First-principles data

Task: estimate the r2SCAN result for Sn in the Σ11 (332) symmetric grain boundary with a [11̄0] tilt axis in bcc Mo (solute coverage 1.07 atoms/nm²) (remark: this method missed its lab check).
Answer: most negative segregation energy among the sites, from the most stable site in bulk Mo (negative = attractive) -0.74 eV